DFT results

- a-HfO<sub>2</sub> (6.7 OH/nm²), reaction O-H* + GaMe3 → O-GaMe2* + CH4 (GaMe3 = trimethylgallium) at a full inhibitor layer of aniline (bound by aniline + OH* → C6H6N* + H2O; 4.2 per nm²), less one molecule per cell,, at a gas pressure of 10 Pa, in a 1.19 nm² simulation cell: transition-state theory on HSE06-D3(BJ)//r2SCAN+rVV10 (remark: not checked against measurements; one patch of a glass that a learned potential made; with estimated vibrations) Arrhenius activation energy of the reaction from the adsorbed state (250 °C) 0.48 eV, log10 of the rate constant of the reaction from the adsorbed state in s⁻¹ (250 °C) 4.0, log10 of the reverse rate constant in s⁻¹ (250 °C) -7.9, Arrhenius activation energy of desorption of the gaseous product (250 °C) 0.07 eV, log10 of the rate constant of desorption of the gaseous product in s⁻¹ (250 °C) 12.0, log10 of the reaction probability per collision (250 °C) -5.9
- bare ruthenium(0001), reaction [C4H6O2]H* + RuO4 → [C4H6O2]ORuO2(OH)* at a full inhibitor layer of butanoic acid (bound by nPrCOOH → C4H7O2* + ½ H2; 6.3 per nm²), at a gas pressure of 10 Pa, in a 1.57 nm² simulation cell: transition-state theory on rev-vdW-DF2//r2SCAN+rVV10 (remark: not checked against measurements; an unconfirmed saddle; the adsorbed precursor is ionized, so this holds only at about one per cell; with estimated vibrations) Arrhenius activation energy of the reaction from the adsorbed state (250 °C) 1.30 eV, log10 of the rate constant of the reaction from the adsorbed state in s⁻¹ (250 °C) -1.7
- amorphous SiO2 with 4.1 OH per nm², reaction Mo(CO)6 → Mo(CO)5* + CO at a full inhibitor layer of (dimethylamino)dimethyl(octyl)silane (bound by SiMe2(nOct)(NMe2) + H* → SiC10H23* + C2H7N; 2.8 per nm²), 1.45 nm² cell, gas at 10 Pa: transition-state theory on HSE06-D3(BJ)//r2SCAN+rVV10 (remark: not checked against measurements; a higher saddle may lie on the way; an unconfirmed saddle; one patch of a glass that a learned potential made; the slab has a lower form; with estimated vibrations) Arrhenius activation energy of the reaction from the adsorbed state (250 °C) 3.01 eV, log10 of the rate constant of the reaction from the adsorbed state in s⁻¹ (250 °C) -16.9, log10 of the reverse rate constant in s⁻¹ (250 °C) 10.9, log10 of the reaction probability per collision (250 °C) -26.8
- (2×1) oxygen-covered W(110) surface (½ ML in threefold sites), reaction Hf(NMe2)4 → C8H23HfN4* + H* (by C-H scission, on the surface's metal atoms; Hf(NMe2)4 = tetrakis(dimethylamido)hafnium) at a full inhibitor layer of butanethiol (bound by BuSH → C4H9S* + ½ H2; 5.3 per nm²), at a gas pressure of 10 Pa, in a 1.70 nm² simulation cell: transition-state theory on optB88-vdW//r2SCAN+rVV10 (remark: not checked against measurements; from a constrained structure, not a true saddle; with estimated vibrations) Arrhenius activation energy of the reaction from the adsorbed state (250 °C) 3.96 eV, log10 of the rate constant of the reaction from the adsorbed state in s⁻¹ (250 °C) -30.0, log10 of the reaction probability per collision (250 °C) -42.2
- TiN(111) capped by 1 ML O in the next-layer N positions, with one in three O bearing H, reaction Ru(PhEt)(Et-chd) → Ru(PhEt)* + Et-chd (with further changes of bonds; Ru(PhEt)(Et-chd) = (1-ethyl-1,4-cyclohexadiene)(ethylbenzene)ruthenium), at a gas pressure of 10 Pa, in a 0.93 nm² simulation cell: transition-state theory on r2SCAN+rVV10 (remark: this method missed its lab check on sticking probabilities; crowded by its periodic images; from a constrained structure, not a true saddle; with estimated vibrations) Arrhenius activation energy of the reaction from the adsorbed state (250 °C) 1.35 eV, log10 of the prefactor of the reaction from the adsorbed state in s⁻¹ (250 °C) 10.5, log10 of the rate constant of the reaction from the adsorbed state in s⁻¹ (250 °C) -2.5
- a-Si<sub>3</sub>N<sub>4</sub> with 4.3 NH<sub>2</sub>/nm² and 4.3 NH/nm², reaction [C2H3O2]* + MoCp2H2 → H* + [C2H3O2]MoH(C5H5)2 (MoCp2H2 = bis(cyclopentadienyl)dihydridomolybdenum) at a full inhibitor layer of acetic acid (bound by AcOH + NH2* → C2H3O2* + NH3; 4.3 per nm²), less one molecule per cell,, at a gas pressure of 10 Pa, in a 1.16 nm² simulation cell: transition-state theory on HSE06-D3(BJ)//r2SCAN+rVV10 (remark: not checked against measurements; a higher saddle may lie on the way; an unconfirmed saddle; its edge-sharing tetrahedra may be unusually reactive; one patch of a glass that a learned potential made; the slab has a lower form; with estimated vibrations) Arrhenius activation energy of the reaction from the adsorbed state (250 °C) 3.09 eV, log10 of the rate constant of the reaction from the adsorbed state in s⁻¹ (250 °C) -18.2, log10 of the reverse rate constant in s⁻¹ (250 °C) -4.3, log10 of the reaction probability per collision (250 °C) -27.6
- bare Cu(111), reaction Ru(EtCp)2 → C14H17Ru* + H* (by C-H scission; Ru(EtCp)2 = bis(ethylcyclopentadienyl)ruthenium) at a full inhibitor layer of butyl(dimethylamino)dimethylsilane (bound by SiMe2(nBu)(NMe2) → SiC8H20N* + ½ H2; 1.3 per nm²), less one molecule per cell,, 1.48 nm² cell, gas at 10 Pa: transition-state theory on r2SCAN+rVV10 (remark: not checked against measurements; an unconfirmed saddle; the inhibitors move aside, over an unknown barrier; with estimated vibrations) Arrhenius activation energy of the reaction from the adsorbed state (250 °C) 1.36 eV, log10 of the prefactor of the reaction from the adsorbed state in s⁻¹ (250 °C) 13.9, log10 of the rate constant of the reaction from the adsorbed state in s⁻¹ (250 °C) 0.8, log10 of the reverse rate constant in s⁻¹ (250 °C) 6.9, log10 of the reaction probability per collision (250 °C) -7.8
- bare Mo(110), reaction MoF6 → MoF4* + F* + F* at a full inhibitor layer of butylphosphonic acid (bound by BuPO3H2 → PC4H10O3* + ½ H2; 5.9 per nm²), 1.54 nm² cell, gas at 10 Pa: transition-state theory on optB88-vdW//r2SCAN+rVV10 (remark: not checked against measurements; a higher saddle may lie on the way; an inhibitor lifts off the surface, over an unknown barrier; each molecule is taken to wait as the bound ion; from a constrained structure, not a true saddle; includes a rearrangement of the surface; the adsorbed precursor is ionized, so this holds only at about one per cell; the inhibitors move aside, over an unknown barrier; the top may be a constrained point on the way into the layer; with estimated vibrations) Arrhenius activation energy of the reaction from the adsorbed state (400 °C) 3.22 eV, log10 of the rate constant of the reaction from the adsorbed state in s⁻¹ (400 °C) -11.8, log10 of the forward rate per site in s⁻¹, ignoring the reverse reaction (400 °C) -13.1